First-principles data

With HSE06 hybrid DFT, we obtain for the point defect C_i in m-ZrO2 (charge -1, spin 1/2, about C1 symmetry, nucleus: Zr with 7 O at 2.13 to 2.33 Å and 1 C at 2.19 Å, 2.19 Å from the atom with the most spin) (remark: this charge is never the stable one) a ⁹¹Zr nuclear quadrupole coupling constant (NQCC) of -20.8 MHz, an electric field gradient asymmetry parameter of 0.42, an atomic spin population (Voronoi partitioning) of 0.025 electrons, a l = 0 projected spin population in the atom's PAW sphere of 0.003 electrons, a p-orbital spin population in the atom's PAW sphere of 0.001 electrons and a d-orbital spin population in the atom's PAW sphere of 0.012 electrons.